Computed values

| formula | symmetry | case | theory | remark | result | lab value |
|---|---|---|---|---|---|---|
| Ba2Pd3AuSn4 | P-4m2, no. 115 | neutral B_i center, 30-atom supercell | GGA-PBEsol | - | density of states within about 0.4 eV of the Fermi level 0.509 states/eV per atom | - |
| FeCoSi | P-62m, no. 189 | neutral V_Fe center, 27-atom supercell | r²SCAN+rVV10 | - | density of states within about 0.4 eV of the Fermi level 0.573 states/eV per atom; spin polarisation near the Fermi level -56.96 %; net spin moment of the cell 25.93 μB; largest spin moment on one atom 2.838 μB | - |
| Ti2RuAl3 | P6_3/mmc, no. 194 | neutral V_Al center, 36-atom supercell | r²SCAN | - | density of states within about 0.4 eV of the Fermi level 0.844 states/eV per atom | - |
| Zr5P2Se4 | C2/m | neutral P-on-Se antisite (6-fold site), 33-atom cell | HISS | - | density of states within about 0.4 eV of the Fermi level 0.273 states/eV per atom | - |
| Y2Pd4InGe3 | C222, no. 21 | - | GGA-PBEsol | - | density of states within about 0.4 eV of the Fermi level 0.561 states/eV per atom | - |
| YMn2Si2 | I4/mmm, no. 139 | - | HSE | - | density of states within about 0.4 eV of the Fermi level 0.364 states/eV per atom; spin polarisation near the Fermi level -8.00 %; largest spin moment on one atom 3.458 μB | ordered moment 2.4 μB (for Mn) |
| TiMo5Pt2 | P-4m2, no. 115 | Nb_Ti center, sublattice concentration 1/4 | GGA-PBEsol | - | density of states within about 0.4 eV of the Fermi level 1.030 states/eV per atom | - |
| Ni2AgTe3 | P-3m1, no. 164 | I_Te center, sublattice concentration 1/18 | r²SCAN | - | density of states within about 0.4 eV of the Fermi level 0.258 states/eV per atom | - |
| Na6CdGe2 | C2/m, no. 12 | - | GGA-PBEsol | - | density of states within about 0.4 eV of the Fermi level 0.195 states/eV per atom | - |
| gamma-trititanium pentoxide | - | Hf_Ti center (site 2 of 2), sublattice concentration 1/12 | HSE | - | density of states within about 0.4 eV of the Fermi level 0.204 states/eV per atom | - |
| TaFeCo4 | F-43m, no. 216 | - | HSE12s | doubtful: the cell isn't fully relaxed | density of states within about 0.4 eV of the Fermi level 0.732 states/eV per atom; spin polarisation near the Fermi level -54.48 %; largest spin moment on one atom 3.418 μB | - |
| Co2NiGa3 | P4/mmm, no. 123 | Fe_Co center, sublattice concentration 1/8 | GGA-PBEsol | - | density of states within about 0.4 eV of the Fermi level 0.565 states/eV per atom | - |
| V3Al2C | P4_132, no. 213 | - | HSE | - | density of states within about 0.4 eV of the Fermi level 0.364 states/eV per atom | - |
| TaPt3 | Pmmn, no. 59 | - | r²SCAN+D3(BJ) | - | density of states within about 0.4 eV of the Fermi level 0.498 states/eV per atom | - |
| β-molybdenum diboride | - | Cu_Mo center, sublattice concentration 1/8 | r²SCAN | - | density of states within about 0.4 eV of the Fermi level 0.284 states/eV per atom | - |
| Mo3Se3I | R-3, no. 148 | - | GFN1-xTB (tight binding) | - | density of states within about 0.4 eV of the Fermi level 1.063 states/eV per atom | - |